Ca₄Zn₂Ga (space group #166) by r2SCAN → absorption of a small sphere in water (400 to 700 nm) 37 μm²/μm³, absorption of a small sphere in water (700 to 1350 nm) 4.4 μm²/μm³
Pd₃Cu₄Ag (space group #139) by r2SCAN → absorption of a small sphere in water (400 to 700 nm) 21 μm²/μm³, absorption of a small sphere in water (700 to 1350 nm) 4.3 μm²/μm³
Y₅Ag₄In (space group #123) by r2SCAN → absorption of a small sphere in water (400 to 700 nm) 24 μm²/μm³, absorption of a small sphere in water (700 to 1350 nm) 8.5 μm²/μm³
La2CuIn (space group Fm-3m) by r2SCAN → absorption of a small sphere in water (400 to 700 nm) 19 μm²/μm³, absorption of a small sphere in water (700 to 1350 nm) 5.6 μm²/μm³
Ta4NbCr (space group P4/mmm) by r2SCAN → absorption of a small sphere in water (400 to 700 nm) 13 μm²/μm³, absorption of a small sphere in water (700 to 1350 nm) 5.5 μm²/μm³
YScZn₁₇ (space group #160) by r2SCAN → absorption of a small sphere in water (400 to 700 nm) 8.8 μm²/μm³, absorption of a small sphere in water (700 to 1350 nm) 4.5 μm²/μm³
Sr2Cu3SnGe4 (space group P-4m2) by r2SCAN → absorption of a small sphere in water (400 to 700 nm) 14 μm²/μm³, absorption of a small sphere in water (700 to 1350 nm) 6.3 μm²/μm³
YHfCu₂ (space group #123) by r2SCAN → absorption of a small sphere in water (400 to 700 nm) 21 μm²/μm³, absorption of a small sphere in water (700 to 1350 nm) 7.2 μm²/μm³
Zr₃Rh₂PdZnIn₂ (space group #38) by r2SCAN → absorption of a small sphere in water (400 to 700 nm) 13 μm²/μm³, absorption of a small sphere in water (700 to 1350 nm) 5.0 μm²/μm³
Mg₃Ir₈B₆ (space group #69) by r2SCAN → absorption of a small sphere in water (400 to 700 nm) 14 μm²/μm³, absorption of a small sphere in water (700 to 1350 nm) 5.4 μm²/μm³
Sc2AgZn3 (space group Pmm2) by r2SCAN → absorption of a small sphere in water (400 to 700 nm) 26 μm²/μm³, absorption of a small sphere in water (700 to 1350 nm) 5.6 μm²/μm³
PuCoBC (space group P4/nmm) by r2SCAN → absorption of a small sphere in water (400 to 700 nm) 16 μm²/μm³, absorption of a small sphere in water (700 to 1350 nm) 4.6 μm²/μm³